When ZrAg₂ (Cmcm, no. 63) is calculated with r2SCAN, the bulk modulus K is 118 GPa.

We ran r2SCAN on Mg₃Zn₃As₄ (Cm, no. 8) and found that its bulk modulus K is 57 GPa.

When La₃IrAl₃Sn₂ (P6̄2m, no. 189) is calculated with r2SCAN, the bulk modulus K is 73 GPa.

We ran r2SCAN+rVV10 on BaSrRhP (Amm2, no. 38) and found that its bulk modulus K is 52 GPa.

When NiPt(BO₃)₂ (R3̄, no. 148) is calculated with r2SCAN+U, the bulk modulus K is 190 GPa.

When Y2Sc2In2O (I4/mmm) is calculated with r2SCAN, the bulk modulus K is 78 GPa.

We ran r2SCAN+U on LaMnCrO6 (P-31c) and found that its bulk modulus K is 154 GPa.

When La₁₅GdO₂₄ (C2, no. 5) is calculated with r2SCAN, the bulk modulus K is 120 GPa.